First-principles data

crystal	space group	functional	remark	formation energy [eV atom⁻¹]
CsRbMg₂Sb₂	P4mm	vdW-DF3-opt1	-	-0.66
Ca₂Ir₃As	R3̄m	r²SCAN+rVV10	-	-0.58
ZnAsS	Pmn2₁	PBEsol	-	-0.19
CaCuP	P6₃/mmc	rMS-RPBEl	-	-0.83
AgAlSeS	I2₁2₁2₁	r2SCAN	-	-0.83
Mg₅S₄Te	I4̄m2	r2SCAN	-	-1.51
Rb₂GeClBr₃	Immm	PBEsol	-	-1.44
Ba₂SrSiO₅	I4/mcm	LDA	doubtful: it includes the strain energy of another functional's geometry	-3.29